At the r2SCAN+SOC level, CsLiPbCl6 in P312 shows a magnitude of the valence-band spin splitting of 13 meV, a valence-band spin-splitting constant of 0.06 eV Å and a CB spin splitting of 0.00 meV. According to DFT-r2SCAN, Sc<sub>2</sub>RhGe in P2<sub>1</sub>/m has an elastic shear modulus of 41.9 GPa, a tensile modulus of 111 GPa, a ν of 0.32, a ρ of 6.05 g/cm3, a B of 93.5 GPa and an elastic anisotropy (universal index) of 2.5. At the DFT-r2SCAN level, Ti7Rh4Ir2B8 in Pm shows a number of 3d electrons per titanium atom in filled states of 2.8, an occupied Ti 3d band center relative to the Fermi level of -2.85 eV, a number of 4d electrons per rhodium atom in filled states of 8.2, an occupied Rh 4d band center relative to the Fermi level of -3.67 eV, a number of 5d electrons per iridium atom in filled states of 7.8 and an occupied Ir 5d band center relative to the Fermi level of -4.03 eV. According to DFT-r2SCAN, Mn<sub>3</sub>Te<sub>2</sub>Se<sub>2</sub> in C2/m has a bulk resistivity times mean free path along the axis where the product is largest of 63.6 ×10⁻¹⁶ Ω m². At the DFT-r2SCAN level, Ba<sub>2</sub>PdH<sub>6</sub> in Cmce shows a number of 5p electrons per barium atom in filled states of 6.0, a barium 5p band centre (filled states only, valence band top at zero) of -12.03 eV, a number of 4d electrons per palladium atom in filled states of 9.3, a palladium 4d band centre (filled states only, valence band top at zero) of -2.45 eV, a number of 1s electrons per hydrogen atom in filled states of 1.4 and a hydrogen 1s band centre (filled states only, valence band top at zero) of -2.29 eV. According to DFT-r2SCAN, Hf5PdSb3 in P63/mcm has a mean atoms-in-molecules (AIM) charge on Hf of 1.20 e, a mean atoms-in-molecules (AIM) charge on Pd of -1.38 e and a mean atoms-in-molecules (AIM) charge on Sb of -1.54 e. According to r2SCAN+rVV10, Y<sub>3</sub>BiSb<sub>2</sub> in P-3m1 has a reflectance (λ = 450 nm) of 39 %, a reflectance (λ = 550 nm) of 40 %, a reflectance (λ = 633 nm) of 41 % and a reflectance (λ = 650 nm) of 40 %. At the DFT-r2SCAN level, Ni<sub>4</sub>GaB in Immm shows a CIELAB lightness L* of 80, a colour parameter a* of -2, a CIE 1976 b* coordinate of 15 and a metric chroma C*<sub>ab</sub> of 15.